Cd3Zn4O7 (R3m), neutral Zn-on-Cd antisite (site 1 of 3), 42-atom cell, from the pure elements
functional: r2SCAN+rVV10
remark: doubtful: it includes the strain energy of another functional's geometry
formation energy E_f: -1.03 eV